Simulation summary

Task: estimate the DFT-PBEsol result for La_Sr in SrCuAs (space group I4_1md) (1 out of 10).
Answer: ΔE_sub -0.53 eV

Q: What does r2SCAN+rVV10 give for Rb substituting for Cs in CsBF4 (space group Pnma) (1 in 4)?
A: The ΔE_sub is 0.10 eV.

Task: estimate the DFT-PBEsol result for Ti_In in L12 Ag3In (1 out of 8).
Answer: ΔE_sub 0.61 eV

Q: What does TM give for Re_W in Ta3W2 (space group I4/mmm) (1 out of 10) (remark: doubtful: it includes the strain energy of another functional's geometry)?
A: The ΔE_sub is -0.84 eV.

Task: estimate the MS1 result for In_Ag in AgSn5 (space group Fmmm) (1 out of 4) (remark: doubtful: it includes the strain energy of another functional's geometry).
Answer: ΔE_sub 0.25 eV

Q: What does DFT (r2SCAN) give for Cl_Se (site 2 of 10) in a sheet of Hf3ZrTiSe10 (1 out of 20)?
A: The ΔE_sub is -0.67 eV.

Q: What does DFT (r2SCAN) give for Zn substituting for Pt in La2PtPd5 (space group Pbam) (1 in 4) (remark: doubtful: it includes the strain energy of another functional's geometry)?
A: The ΔE_sub is 0.55 eV.

Task: estimate the DFT-PBEsol result for C_P in Mg2Cu3P (space group P6_3/mmc) (1 out of 6).
Answer: ΔE_sub 3.54 eV